Task: estimate the HSE06+D3 result for Ga$_2$TeSe (P6$_3$mc, hexagonal).
Answer: V/N 27.9 Å³ per atom

Q: What does MACE-MPA-0 (machine-learned potential) give for the palladium zinc oxide Pd$_3$Zn$_2$O$_8$ (C2/m, monoclinic)?
A: The E$_f$ is -0.81 eV/atom.

Q: What does r2SCAN+SOC give for a neutral missing C atom (site 2 of 2) in Nb$_2$CN (P3m1, trigonal) (32 atoms per supercell)?
A: The density of states within about 0.4 eV of the Fermi energy is 0.382 states/eV per atom.

Q: What does BLYP give for Mo on the vanadium site in copper vanadium sulfide Cu$_3$VS$_4$ (I$\bar{4}$2m, tetragonal) (on 1 of 4 sublattice sites) (remark: doubtful: the moment doesn't fit the electron count, so bands are partly filled on this k-mesh)?
A: The calculated highest occupied to lowest unoccupied eigenvalue gap is 0.000 eV.